DFT results

When AsFO₄Th (C2/m, No. 12) is calculated with r2SCAN, the valence-band separation Ev1 − Ev2 is 0.17 eV.

We ran r²SCAN+rVV10 on C₅H₁₁ClN₄O (P2₁, No. 4) and found that its valence-band separation Ev1 − Ev2 is 0.00 eV.